Computed values

Task: estimate the r2SCAN result for TaNb2C2 (R-3m).
Answer: Drude plasma energy ħΩ_p 5.05 eV, r.m.s. Fermi speed 6.42 ×10⁵ m/s, interconnect figure of merit ρλ 12.8 ×10⁻¹⁶ Ω m², minimum plasma energy ħω_p 4.52 eV, ħω_p (max) 5.98 eV and product of resistivity and electron mean free path along the most favourable axis 9.54 ×10⁻¹⁶ Ω m²

Task: estimate the r2SCAN result for orthorhombic Rh4Sc4Y3 (Immm).
Answer: Drude plasma energy ħΩ_p 2.41 eV, r.m.s. Fermi speed 2.65 ×10⁵ m/s, interconnect figure of merit ρλ 25.7 ×10⁻¹⁶ Ω m², minimum plasma energy ħω_p 2.06 eV, ħω_p (max) 2.63 eV and product of resistivity and electron mean free path along the most favourable axis 22.2 ×10⁻¹⁶ Ω m²

Task: estimate the r2SCAN result for tetragonal AuHf2Pd3 (P4mm).
Answer: Drude plasma energy ħΩ_p 4.20 eV, r.m.s. Fermi speed 6.44 ×10⁵ m/s, interconnect figure of merit ρλ 18.4 ×10⁻¹⁶ Ω m², minimum plasma energy ħω_p 3.52 eV, ħω_p (max) 4.50 eV and product of resistivity and electron mean free path along the most favourable axis 15.7 ×10⁻¹⁶ Ω m²

Q: What does r2SCAN give for orthorhombic Ag5AlZn2 (Pbam)?
A: The Drude plasma energy ħΩ_p is 7.64 eV, the r.m.s. Fermi speed is 12.3 ×10⁵ m/s, the interconnect figure of merit ρλ is 10.8 ×10⁻¹⁶ Ω m², the minimum plasma energy ħω_p is 7.28 eV, the ħω_p (max) is 8.09 eV and the product of resistivity and electron mean free path along the most favourable axis is 9.65 ×10⁻¹⁶ Ω m².

Q: What does r2SCAN+rVV10 give for Ag3InCl7 (Cm)?
A: The Drude plasma energy ħΩ_p is 1.55 eV, the r.m.s. Fermi speed is 2.43 ×10⁵ m/s, the interconnect figure of merit ρλ is 57.2 ×10⁻¹⁶ Ω m², the minimum plasma energy ħω_p is 0.38 eV, the ħω_p (max) is 2.51 eV and the product of resistivity and electron mean free path along the most favourable axis is 23.9 ×10⁻¹⁶ Ω m².

Task: estimate the r2SCAN result for tetragonal Ge2MgNiSr (I-4m2).
Answer: Drude plasma energy ħΩ_p 4.15 eV, r.m.s. Fermi speed 5.41 ×10⁵ m/s, interconnect figure of merit ρλ 16.0 ×10⁻¹⁶ Ω m², minimum plasma energy ħω_p 4.10 eV, ħω_p (max) 4.24 eV and product of resistivity and electron mean free path along the most favourable axis 15.0 ×10⁻¹⁶ Ω m²

Task: estimate the r2SCAN result for hexagonal FePSc (P-62m).
Answer: Drude plasma energy ħΩ_p 2.28 eV, r.m.s. Fermi speed 2.77 ×10⁵ m/s, interconnect figure of merit ρλ 28.9 ×10⁻¹⁶ Ω m², minimum plasma energy ħω_p 1.51 eV, ħω_p (max) 3.31 eV and product of resistivity and electron mean free path along the most favourable axis 14.5 ×10⁻¹⁶ Ω m²

Task: estimate the r2SCAN result for tetragonal Ge2NaPd2 (I4/mmm).
Answer: Drude plasma energy ħΩ_p 5.45 eV, r.m.s. Fermi speed 7.44 ×10⁵ m/s, interconnect figure of merit ρλ 12.7 ×10⁻¹⁶ Ω m², minimum plasma energy ħω_p 5.43 eV, ħω_p (max) 5.49 eV and product of resistivity and electron mean free path along the most favourable axis 12.3 ×10⁻¹⁶ Ω m²

Q: What does r2SCAN give for tetragonal CaCoGa5 (P4/mmm)?
A: The Drude plasma energy ħΩ_p is 4.74 eV, the r.m.s. Fermi speed is 6.59 ×10⁵ m/s, the interconnect figure of merit ρλ is 15.3 ×10⁻¹⁶ Ω m², the minimum plasma energy ħω_p is 4.08 eV, the ħω_p (max) is 5.03 eV and the product of resistivity and electron mean free path along the most favourable axis is 13.5 ×10⁻¹⁶ Ω m².

Q: What does r2SCAN give for Ti6Sn2N (P-3m1)?
A: The Drude plasma energy ħΩ_p is 1.64 eV, the r.m.s. Fermi speed is 1.60 ×10⁵ m/s, the interconnect figure of merit ρλ is 31.9 ×10⁻¹⁶ Ω m², the minimum plasma energy ħω_p is 1.28 eV, the ħω_p (max) is 2.18 eV and the product of resistivity and electron mean free path along the most favourable axis is 19.2 ×10⁻¹⁶ Ω m².

Task: estimate the r2SCAN result for tetragonal CaPSc (I4/mmm).
Answer: Drude plasma energy ħΩ_p 2.71 eV, r.m.s. Fermi speed 3.65 ×10⁵ m/s, interconnect figure of merit ρλ 26.6 ×10⁻¹⁶ Ω m², minimum plasma energy ħω_p 1.21 eV, ħω_p (max) 3.20 eV and product of resistivity and electron mean free path along the most favourable axis 19.3 ×10⁻¹⁶ Ω m²

Task: estimate the r2SCAN+rVV10 result for triclinic Bi3In4Mg (P-1).
Answer: Drude plasma energy ħΩ_p 4.18 eV, r.m.s. Fermi speed 7.39 ×10⁵ m/s, interconnect figure of merit ρλ 22.3 ×10⁻¹⁶ Ω m², minimum plasma energy ħω_p 2.93 eV, ħω_p (max) 5.62 eV and product of resistivity and electron mean free path along the most favourable axis 13.6 ×10⁻¹⁶ Ω m²

Task: estimate the r2SCAN result for hexagonal C2GaMn2Ti (P6_3/mmc).
Answer: Drude plasma energy ħΩ_p 3.10 eV, r.m.s. Fermi speed 3.08 ×10⁵ m/s, interconnect figure of merit ρλ 19.0 ×10⁻¹⁶ Ω m², minimum plasma energy ħω_p 1.27 eV, ħω_p (max) 3.68 eV and product of resistivity and electron mean free path along the most favourable axis 14.3 ×10⁻¹⁶ Ω m²

Task: estimate the r2SCAN result for orthorhombic BaSr5Zn6 (Cmmm).
Answer: Drude plasma energy ħΩ_p 4.00 eV, r.m.s. Fermi speed 5.37 ×10⁵ m/s, interconnect figure of merit ρλ 18.0 ×10⁻¹⁶ Ω m², minimum plasma energy ħω_p 3.86 eV, ħω_p (max) 4.08 eV and product of resistivity and electron mean free path along the most favourable axis 17.5 ×10⁻¹⁶ Ω m²

Q: What does r2SCAN give for hexagonal Pt6TiZr (P6_3/mmc)?
A: The Drude plasma energy ħΩ_p is 1.79 eV, the r.m.s. Fermi speed is 3.85 ×10⁵ m/s, the interconnect figure of merit ρλ is 75.0 ×10⁻¹⁶ Ω m², the minimum plasma energy ħω_p is 1.37 eV, the ħω_p (max) is 2.42 eV and the product of resistivity and electron mean free path along the most favourable axis is 38.7 ×10⁻¹⁶ Ω m².

Q: What does r2SCAN give for tetragonal Pt2Rh5W (I4/mmm)?
A: The Drude plasma energy ħΩ_p is 5.34 eV, the r.m.s. Fermi speed is 5.16 ×10⁵ m/s, the interconnect figure of merit ρλ is 9.43 ×10⁻¹⁶ Ω m², the minimum plasma energy ħω_p is 4.16 eV, the ħω_p (max) is 5.84 eV and the product of resistivity and electron mean free path along the most favourable axis is 8.06 ×10⁻¹⁶ Ω m².